{"formula": "UB12", "sg": "Fm-3m", "case": "(001) surface, 7.4 Å film", "xc": "GGA-PBEsol", "D(E) averaged from about 0.2 eV below to about 0.2 eV above EF [states/eV per atom]": 0.579}
{"formula": "CuMg5", "sg": "P-62m", "case": "(10-10) slab, 18.4 Å thin film", "xc": "rVV10", "D(E) averaged from about 0.2 eV below to about 0.2 eV above EF [states/eV per atom]": 0.406}
{"formula": "Fe4Mo", "sg": "I4/m", "xc": "r2SCAN+rVV10", "remark": "doubtful", "D(E) averaged from about 0.2 eV below to about 0.2 eV above EF [states/eV per atom]": 0.528, "spin polarization ratio near the Fermi energy [%]": 8.17, "maximum local spin moment [μ_B]": 2.575}
{"formula": "Au2V3", "sg": "I4/mmm", "case": "(110) slab, 6.5 Å thin film", "xc": "HISS", "D(E) averaged from about 0.2 eV below to about 0.2 eV above EF [states/eV per atom]": 0.462}
{"formula": "HfNiSi2", "sg": "P4/nmm", "case": "(100) surface, 3.7 Å film", "xc": "GGA-PBEsol", "remark": "doubtful", "D(E) averaged from about 0.2 eV below to about 0.2 eV above EF [states/eV per atom]": 0.643}
{"formula": "V4Pd5", "sg": "I4/mmm", "xc": "HSE06 hybrid DFT", "D(E) averaged from about 0.2 eV below to about 0.2 eV above EF [states/eV per atom]": 0.715}
{"formula": "Ti4IrAu", "sg": "P4/mmm", "case": "(110) surface, 8.6 Å film", "xc": "GGA-PBEsol", "D(E) averaged from about 0.2 eV below to about 0.2 eV above EF [states/eV per atom]": 1.213}
{"formula": "Pt8PdCu2", "sg": "C2/m", "case": "(100) surface, 13.4 Å film", "xc": "v2-sregTM", "D(E) averaged from about 0.2 eV below to about 0.2 eV above EF [states/eV per atom]": 1.327}